Simulation summary

Compound  Case  Functional  Remark  Result
amorphous In-Ga-Zn-O (In:Ga:Zn = 1:1:4)  O atom (bonded to 2 In and 2 Zn; 3.38 Å from the defect) at an O vacancy (charge 0; the missing O was bonded to 1 In, 1 Ga and 2 Zn; nearest metals Ga at 1.6 Å, Zn at 1.7 Å, In at 2.1 Å, Zn at 2.6 Å and Ga at 3.3 Å)  HSE06 on r2SCAN geometries  such values missed their lab check; a learned potential made the glass  C_Q(¹⁷O) 2.99 MHz
atomistic model 2 of SiO2 on the (111) surface of silicon  Si dangling bond (backed by three Si, a centre of the Pb family) (charge 0; spin moment 1 μB; 1.1 Å into the Si from the interface; nearest its centre are Si at 0.0 Å, Si at 2.3 Å and Si at 2.3 Å) in a stack  PBEsol on HSE06 geometries  atoms' shifts narrowly missed their lab check; one small model of the interface  defect-induced initial-state Si 2p core-level shift for one atom 0.0 Å from the defect center 0.18 eV; defect-induced Si 2p BE shift without final-state effects (mean of 3 atoms 2.3 Å from the defect center) 0.03 eV; defect-induced initial-state O 1s core-level shift for one atom 3.7 Å from the defect center 0.01 eV; defect-induced Si 2p BE shift without final-state effects (mean of 2 atoms 3.7 Å from the defect center) 0.01 eV; defect-induced Si 2p BE shift without final-state effects (mean of 6 atoms 3.8 Å from the defect center) 0.01 eV; defect-induced initial-state O 1s core-level shift for one atom 3.9 Å from the defect center 0.00 eV